Hf10 Pt1 Sb5 (C2), neutral H in an interstitial position, 32-site supercell, all Δμ = 0 relative to the elemental phases
functional: TM
remark: doubtful: it includes the strain energy of another functional's geometry
defect formation enthalpy ΔHf: -0.80 eV

Ge3 O8 Zn2 (C2/m)
functional: PBEsol
remark: doubtful
directionally averaged hole effective mass (harmonic mean): 1.587 mₑ

Ba1 Ga1 (P6_3/mmc), neutral Ga vacancy, 24-atom supercell, Ba-rich conditions
functional: PBEsol
remark: doubtful
defect formation enthalpy ΔHf: 0.07 eV

Co1 Si1 Y1 (P4/nmm), (100) facet, 3.9 Å slab
functional: LDA
work function: 3.59 eV

Cu1 Sc1 Se2 Sn1 Te1 (Cmcm), (010) facet, 13.4 Å slab
functional: HSE06
ionization energy: 4.21 eV

LaRhNiSnAs (P4/nmm), (100) surface, 4.3 Å film
functional: LDA
remark: doubtful: it includes the strain energy of another functional's geometry
E_surf: 1.20 J/m²

O3 Sn2 (R-3), sheet, 1L
functional: r²SCAN
electron affinity χ: 2.44 eV

Al1 O4 V1 (Cmcm), (110) facet, 13.6 Å slab
functional: PBEsol
E_surf: 1.41 J/m²